r2SCAN meta-GGA predicts that Zr6FeGa2 [P-62m] has a formation energy of -0.35 eV/atom.

r2SCAN meta-GGA predicts that CaCo [P6_3/mmc] has a largest atomic moment of 1.66 μB, a magnetisation of 0.00 T, a size of the spin polarisation at Fermi level of 0.0 % and a lead of parallel spins over the best other order of -91.1 meV per magnetic atom.

HSE06 hybrid DFT gives TlCrF4 [C2/c] a narrowing of the HSE06 gap on aligning the spins of 0.61 eV and a HSE06 gap with parallel spins of 3.90 eV.

r2SCAN+rVV10 predicts that ScHCl2 [Immm] has a magnetic moment of 0.00 μB/atom.

r2SCAN meta-GGA predicts that NaMn2HO2 [Imm2] has a largest atomic moment of 3.58 μB, a magnetisation of 0.00 T and a lead of parallel spins over the best other order of -235 meV per magnetic atom.

r2SCAN meta-GGA predicts that MoCr2C2 [Cmcm] has a volume of 10.3 Å³/atom.

r2SCAN meta-GGA predicts that dinickel silicide (Ni2Si) [C2/m] has a mismatch between the filled Ni d states and palladium's of 0.22 eV.

r2SCAN meta-GGA gives LiMnSb [F-43m] a largest atomic moment of 4.31 μB, a magnetisation of 0.00 T and a lead of parallel spins over the best other order of -124 meV per magnetic atom.

r2SCAN meta-GGA gives VNiSi [Pnma] a density of 6.25 g/cm³, an energy above competing phases of -51 meV/atom, a cohesive energy of 5.28 eV/atom and a states at Fermi level of 0.24 per eV per atom.

r2SCAN meta-GGA gives Hf3Co2RhSn3 [P-62m] a bulk modulus of 150 GPa.

r2SCAN+rVV10 predicts that YCuZnAs2 [P3m1] has a magnetic moment of 0.00 μB/atom.

r2SCAN meta-GGA gives NaRh6Sn4 [P-6m2] a formation energy of -0.36 eV/atom.

a study of an altermagnet's splitting in HSE06 (with r2SCAN's k-mesh correction) gives CuFeO(AsO4) [C2/c] a mean altermagnetic splitting in HSE06 of 0.088 eV.

GGA-PBE gives Rb2CuMnCl6 [I4/mmm] a calculated least direct gap of 0.22 eV.

r2SCAN meta-GGA predicts that SrRhF8 [P-1] has a volume of 15.1 Å³/atom.

GGA-PBE predicts that YGaF6 [R-3] has a magnetic moment of 0.00 μB/atom.